| formula | symmetry | system | method | mean lateral strain ε_lat [%] |
|---|---|---|---|---|
| In2Ga3As5 | I-4m2 | +0.75% uniaxial strain along [110] | PBEsol | -0.249 |
| trigonal ordered TiSnS3.5Se0.5 | P3m1, no. 156 | uniaxial [1-100] strain of -0.8% | PBE+D3(BJ) | 0.184 |
| NiAs-type MoN | P63/mmc | +0.75% uniaxial strain along [1-100] | PBEsol | -0.183 |
| hexagonal perovskite CsMgCl3 | - | uniaxial [0001] strain of -0.75% | PBE | 0.093 |
| wurtzite CdS | P63mc | -2.4% uniaxial strain along [11-20] | PBEsol | 0.853 |
| MgHgSe2 | P3m1 | -0.75% uniaxial strain along [1-100] | PBEsol | 0.277 |
| hexagonal NbWS2Se2 | P-6m2, no. 187 | uniaxial [0001] strain of +3% | PBE+D3(BJ) | -0.123 |
| rhombohedral Ca2NI | R-3m, no. 166 | uniaxial [11-20] strain of -3% | PBEsol | 0.690 |
| rhombohedral NiAgCu4Al2 | R3m, no. 160 | uniaxial [11-20] strain of -1.6% | PBEsol | 0.869 |
| TaSiC2 | P3m1 | -1.2% uniaxial strain along [0001] | PBEsol | 0.339 |
| LiFeN | P63mc | +0.75% uniaxial strain along [0001] | PBEsol | -0.059 |
| Sc2O2S | P63/mmc | +1% uniaxial strain along [1-100] | PBEsol | -0.309 |
| trigonal ordered HgSe0.5Te0.5 | P3m1, no. 156 | uniaxial [11-20] strain of -2.4% | PBEsol | 0.856 |
| Ni3IrGe2Si2 | I4mm | -3% uniaxial strain along [110] | PBE | 1.369 |
| trigonal WSSe | P-3m1, no. 164 | uniaxial [11-20] strain of +1% | PBE+D3(BJ) | -0.167 |
| tetragonal ordered In0.75Ga0.25Se | I-42m, no. 121 | uniaxial [001] strain of +0.75% | r²SCAN | -0.205 |
| tetragonal Ti3VO8 | P-4m2, no. 115 | uniaxial [001] strain of -1.5% | PBE | 0.422 |
| CdTe | P6422 | +1% uniaxial strain along [0001] | PBEsol | -0.396 |
| MgSnAs2 | R3m | +1.5% uniaxial strain along [0001] | PBE | -0.285 |
| tetragonal FeCoGa2 | P4/mmm, no. 123 | uniaxial [110] strain of -2.4% | PBEsol | 0.724 |
| trigonal Ga3AlIn2N6 | P31m, no. 157 | uniaxial [1-100] strain of -3% | r²SCAN | 0.777 |
| L11 CoPt | - | uniaxial [0001] strain of -1.5% | PBEsol | 0.359 |
| tetragonal PbSnSSe | P4/mmm, no. 123 | uniaxial [110] strain of +1% | LDA | -0.085 |
| Mo3Nb3Al2C4 | P-3m1 | -1.5% uniaxial strain along [11-20] | PBE | 0.399 |